Calculations on the reaction O-H* + ZnEt2 → O-ZnEt* + C2H6 (ZnEt2 = diethylzinc) at a full inhibitor layer of aniline (bound by aniline + OH* → C6H6N* + H2O; 4.2 per nm²) on amorphous HfO2 with 6.7 OH/nm² (cell footprint 1.19 nm², gas pressure set to 10 Pa) with transition-state theory on HSE06-D3(BJ)//r²SCAN+rVV10 (remark: not checked against measurements; one patch of a glass that a learned potential made; with estimated vibrations) yield an Arrhenius activation energy of the reaction from the adsorbed state at 250 °C of 1.35 eV, a base-10 logarithm of the unimolecular rate constant from the adsorbed state in s⁻¹ at 250 °C of -1.9, a log10(k_rev/s⁻¹) at 250 °C of -5.7 and a log10 of the reactive sticking probability at 250 °C of -14.0.
Calculations on the reaction O-H* + Ru(cymene)(chd) → O-Ru(cymene)(chd·H)* (Ru(cymene)(chd) = (1,3-cyclohexadiene)(p-cymene)ruthenium) on TiN(111) with a full monolayer of O at the next-layer N lattice sites and 1/3 ML H bonded to O (slab cell with a surface area of 0.93 nm²) with optB88-vdW//r²SCAN+rVV10 (remark: r2SCAN+rVV10 missed its lab check on barriers; a higher saddle may lie on the way; crowded by its periodic images) yield a ΔE‡ (from the adsorbed state) of 1.18 eV and an apparent barrier (transition state vs. separated reactants) of -0.35 eV.
Calculations on the reaction Ru(PhEt)(Et-chd) → Ru(PhEt)* + Et-chd (with further changes of bonds; Ru(PhEt)(Et-chd) = (1-ethyl-1,4-cyclohexadiene)(ethylbenzene)ruthenium) on α-cristobalite SiO2(101) with 4.9 Si-H per nm² (1.63 nm² cell, gas at 10 Pa) with transition-state theory on HSE06-D3(BJ)//r²SCAN+rVV10 (remark: r2SCAN+rVV10 missed its lab check on sticking probabilities; a lower path may exist; an upper limit; from a constrained structure, not a true saddle; with estimated vibrations) yield an Arrhenius activation energy of the reaction from the adsorbed state at 250 °C of 1.48 eV, a base-10 logarithm of the unimolecular rate constant from the adsorbed state in s⁻¹ at 250 °C of -0.8 and a log10 of the reactive sticking probability at 250 °C of -11.7.
Calculations on the reaction [C4H9S]* + TiBr4 → Br* + [C4H9S]TiBr3 at a full inhibitor layer of butanethiol (bound by BuSH → C4H9S* + ½ H2; 5.7 per nm²) on bare Ru(0001) (1.57 nm² cell) with r²SCAN+rVV10 (remark: not checked against measurements; from a constrained structure, not a true saddle; the top may be a constrained point on the way into the layer) yield an apparent barrier (transition state vs. separated reactants) of 1.98 eV.